Simulation summary

When the reaction Ru(Me-amd)2(CO)2* → Ru(CH3NC(CH2)NCH3)(Me-amd)(CO)2* + H* on Ru(10-11) (Me-amd: N,N'-dimethylacetamidinate) is calculated with harmonic transition-state theory on optB88-vdW//rev-vdW-DF2 (remark: the same calculation in rev-vdW-DF2 missed its lab check on barriers), the 200 °C forward rate constant, log10(k/s⁻¹) is 10.2, the 300 °C forward rate constant, log10(k/s⁻¹) is 10.7, the 400 °C forward rate constant, log10(k/s⁻¹) is 11.1, the log₁₀(k_−1/s⁻¹), reverse step, per site with θ = 1 for each reacting adsorbate, T = 300 °C is 7.9 and the log10 of the reactive sticking probability at 300 °C is 0.0.

When the reaction MoCp2Cl2* + BH2* → MoCp2Cl* + BH2Cl* on Mo(110) is calculated with harmonic transition-state theory on optB88-vdW//rev-vdW-DF2 (remark: the same calculation in rev-vdW-DF2 missed its lab check on barriers; the barrier may be far too high, as the path may not begin at the reactant's lowest pose), the log10 of the forward rate constant in s⁻¹ at 200 °C, per site at unit coverages is -5.8, the log10 of the forward rate constant in s⁻¹ at 300 °C, per site at unit coverages is -2.5, the log10 of the forward rate constant in s⁻¹ at 400 °C, per site at unit coverages is -0.3 and the log₁₀(k_−1/s⁻¹), reverse step, per site with θ = 1 for each reacting adsorbate, T = 300 °C is -20.5.